Simulation summary

1. ZrRhSb (Pnma, No. 62), compare: structure: RPBE against the same structure relaxed again ΔE (RPBE) relative to the lower-lying structure in the trial report 191 meV atom⁻¹
2. LiGdSiO4 (Pnma, No. 62), compare: structure: RPBE against the same structure relaxed again ΔE (RPBE) relative to the lower-lying structure in the trial report 12 meV atom⁻¹
3. La3Al (Pm-3m, No. 221), compare: structure: RPBE against the same structure relaxed again ΔE (RPBE) relative to the lower-lying structure in the trial report 19 meV atom⁻¹
4. ZrMnAl (Imma, No. 74), compare: structure: RPBE against the same structure relaxed again ΔE (RPBE) relative to the lower-lying structure in the trial report 19 meV atom⁻¹
5. PtTe (P63/mmc, No. 194), compare: structure: RPBE against the same structure relaxed again ΔE (RPBE) relative to the lower-lying structure in the trial report 150 meV atom⁻¹